Simulation summary

r²SCAN gives Ti4RuPd [No. 123] a bulk resistivity at room temperature of 21.3 μΩ·cm.